Simulation summary

We ran r2SCAN+SOC on mobile holes (h⁺) in α-SrCN₂ and found that its thermoelectric power (TEP) at 600 K with doping of 1e+18 per cubic centimetre is 740 μV K⁻¹, its thermoelectric power (TEP) at 600 K with doping of 1e+19 per cubic centimetre is 542 μV K⁻¹, its thermoelectric power (TEP) at 600 K with doping of 1e+20 per cubic centimetre is 348 μV K⁻¹ and its thermoelectric power (TEP) at 600 K with doping of 1e+21 per cubic centimetre is 183 μV K⁻¹.